Simulation summary

HSE06-D3(BJ)//r²SCAN+rVV10 predicts that the reaction Mo(CO)6 → Mo(CO)5* + CO on amorphous InGaZnO₄ with 6.9 OH per 100 Å² of surface (slab cell with a surface area of 1.16 nm²) (remark: not checked against measurements; one patch of a glass that a learned potential made; the slab has a lower form) has a reaction energy (from the separated reactants to the adsorbed products) of -0.24 eV, a reaction energy (from the separated reactants to the separated products) of -0.03 eV and a desorption energy of the gaseous product of 0.21 eV. DFT (PBEsol) predicts that the D023 Al3Zr(114) / 7.7 F atoms per nm² / D023 Al3Zr(114) junction (bottom-to-top order, close-packed directions parallel, both leads aligned) (remark: the same calculation in r2SCAN missed its lab check; an idealized interface; the parted faces rebuild) has a work of separation (at the weakest cut) of 1.60 J/m². rev-vdW-DF2//r²SCAN+rVV10 predicts that (benzene)(1,3-cyclohexadiene)ruthenium adsorbed on a full inhibitor layer of butanethiol (bound by BuSH → C4H9S* + ½ H2; 5.6 per nm²) on TiN (100), bare (slab cell with a surface area of 1.78 nm²) (remark: not checked against measurements; its electronic state is in doubt; the reference layer relaxed to a lower form) has a molecular adsorption energy (negative if bound) of -0.41 eV. transition-state theory on ωB97M-V//r²SCAN+rVV10 gives the reaction O-H* + Ru(EtCp)(dmpd) → O-Ru(EtCp)* + Hdmpd (Ru(EtCp)(dmpd) = (2,4-dimethylpentadienyl)(ethylcyclopentadienyl)ruthenium) at a full inhibitor layer of (dimethylamino)trimethylsilane (bound by SiMe3(NMe2) + H* → SiC3H9* + C2H7N; 0.7 per nm²) on methylated a-SiO₂ representing SiOCH, with surface densities of 2.8 nm⁻² for Si-CH₃ and 1.4 nm⁻² for OH (supercell area 1.45 nm², p_gas = 10 Pa) (remark: not checked against measurements; from a constrained structure, not a true saddle; one patch of a glass that a learned potential made; the slab may have a lower form; the top may be a constrained point on the way into the layer; with estimated vibrations) a log10 of the net rate per site in s⁻¹, ignoring competing reactions (150 °C) of -14.4, a log10 of the net rate per site in s⁻¹, ignoring competing reactions (250 °C) of -11.7 and a log10 of the net rate per site in s⁻¹, ignoring competing reactions (350 °C) of -10.0. r²SCAN on HSE06 geometries predicts that Mo at an interstitial site in Si (charge +1, spin 1/2, about C3v symmetry, nucleus: Si with 4 Si at 2.35 to 2.36 Å, 4.5 Å from the atom with the most spin, mean of 6 alike) (remark: sensitive to the k-mesh) has a net spin on the atom (in its Voronoi cell) of 0.002 electrons. r²SCAN ΔSCF on r²SCAN+rVV10 geometries predicts that a C atom (bonded to 3 H and N; one of 2 alike) of intact adsorbed SiMe3(NMe2) on a-HfO₂ functionalized with OH at 6.7 groups/nm² (surface coverage 0.84 nm⁻²) (remark: its lab check passed, but had no case like this; one small patch, and a learned potential made the glass) has a core-level C 1s binding energy (from the vacuum level of the adsorbate-free surface, calibrated to one measured line) of 290.06 eV. PBE0-D3(BJ)//ωB97X-D3(BJ) gives the gas-phase dissociation GeF2Br → GeF2 + Br (remark: not checked against measurements) a bond dissociation energy at 0 K of 1.23 eV. DD-PBE0 predicts that a-InGaZnO (In:Ga:Zn = 1:4:1) with one O atom replaced by F (O site originally coordinated by three Ga atoms at 1.80, 1.81 and 2.03 Å) (remark: a learned potential made the glass; not checked against measurements; one site in one model; the ion has left its site, so it's more like an interstitial near a neutral vacancy) has a transition level below conduction band (+1/-1) of 0.01 eV. DFT (r2SCAN) gives Ge substituting for Cu at the Σ5 (210)[001] symmetric tilt grain boundary in fcc Cu (one Ge atom per 0.14 nm² of boundary, pulled along its normal at 0 K with the lateral lattice held, 30-site bicrystal 3.6 Å across at its narrowest with boundaries 12 Å apart, strain counted from the clean bicrystal's length) a distance between the Cu-Cu neighbours that the load stretches most (at the highest stress) of 3.97 Å, a radius of the largest void, to the nearest nucleus (at the highest stress) of 2.2 Å and a largest lateral slip between neighbouring atoms (at the highest stress) of 0.6 Å. transition-state theory on rev-vdW-DF2//r²SCAN+rVV10 predicts that the reaction HfCl4 → HfCl3* + Cl* at a full inhibitor layer of diethyl sulfide (bound by Et2S → C2H5S* + C2H5*; 2.7 per nm²), less one molecule per cell, on bare W(110) (1.48 nm² cell, gas at 10 Pa) (remark: not checked against measurements; the product can fall back, so it assumes a further step that takes 1 s; with estimated vibrations) has a log10 of the net rate per site in s⁻¹, ignoring competing reactions (150 °C) of -3.0, a log10 of the net rate per site in s⁻¹, ignoring competing reactions (250 °C) of -2.4 and a log10 of the net rate per site in s⁻¹, ignoring competing reactions (350 °C) of -1.9. HSE06-D3(BJ)//r²SCAN+rVV10 predicts that the reaction O-[C4H12NSi]* + HfCl4 → O-HfCl3* + [C4H12NSi]Cl at a full inhibitor layer of bis(dimethylamino)dimethylsilane (bound by SiMe2(NMe2)2 + H* → SiC4H12N* + C2H7N; 2.0 per nm²) on OH- and NH-terminated β-Si₃N₄(0001) (6.0 OH/nm², 6.0 NH/nm²) (slab cell with a surface area of 1.50 nm²) (remark: not checked against measurements; the slab has a lower form) has a transition-state energy (relative to the separated reactants) of 1.42 eV, an activation barrier (from the adsorbed state) of 2.30 eV, a reaction energy (from the separated reactants to the adsorbed products) of -0.07 eV and a reaction energy (from the separated reactants to the separated products) of 0.17 eV. DFT (r2SCAN) gives wurtzite Al0.67Sc0.33N with B on 8.33% of the cation sites ((0001) film at 0% biaxial strain, one quasi-random Al28Sc16B4N48 cell, uniform polarization reversal through the layered hexagonal structure) (remark: not checked against measurements) a switching barrier of 213.2 meV per formula unit and an energy of the reversed state relative to the start, with the dopants left in place of 23.0 meV per formula unit.